Simulation summary

Crystal; Case; Functional; Remark; hop length d over the migration barrier [Å]; Largest shift in position of a glass atom from before to after the hop [Å]; Single-hop migration barrier from the shallower site (coarser settings) [eV]; Diffusion barrier of that individual hop from its more stable site, with coarser settings [eV]
La2Si2O7 in the amorphous state; one H2O molecule, at one cell's bottleneck, in a ring of 2 La, 3 Si and 5 O atoms, centred 1.6 Å from the nearest atom of the undisturbed glass, closest contact H to O 1.39 Å; r²SCAN+rVV10; "a learned potential made the glass; bonds of the glass change; for the intact gas, which may also react with the glass; a lower path may be missing"; 2.4; 0.9; 0.24; 1.01
TiSi2O6 in the amorphous state; one CO molecule, at one cell's bottleneck, in a ring of 3 Ti, 4 Si and 7 O atoms, centred 1.93 Å from the nearest atom of the undisturbed glass, closest contact C to O 2.40 Å; r²SCAN+rVV10; a learned potential made the glass; 5.2; 0.2; 0.66; 1.16